| Formula | Symmetry | Case | Functional | Remark | Effective activation energy at 300 °C of diffusion by the Au vacancy, formation plus migration (across (001)) [eV] | Effective activation energy at 300 °C of diffusion by the Al antisite-vacancy pair, formation plus migration (across (001)) [eV] | Effective activation energy at 300 °C of diffusion by the Au antisite-vacancy pair, formation plus migration (across (001)) [eV] | Effective activation energy at 300 °C of diffusion by the divacancy, formation plus migration (across (001)) [eV] | Effective activation energy at 300 °C of diffusion by the Al interstitial, formation plus migration (across (001)) [eV] |
|---|---|---|---|---|---|---|---|---|---|
| monoclinic AuAl | #11 | 0.2 at.% excess Au, cell with β = 92° | PBEsol + dilute-defect thermodynamics | the same calculation in r2SCAN missed its lab check on diffusion in compounds; a lower path may exist | 2.72 | 4.55 | 1.41 | 2.44 | 3.29 |